Q: What does RPBE give for an O guest atom in an interstitial hole of the asymmetric 64° (8 $\bar{9}$ 1 12)/(3 2 $\bar{5}$ $\bar{1}$8) grain boundary of A3 (hcp) Ru (site no. 2 of 159 in order of increasing energy from a machine-learning potential, 0.8 solutes per nm²) (remark: not checked against measurements)?
A: The segregation energy from its most stable site in bulk Ru (negative if bound) is -2.34 eV.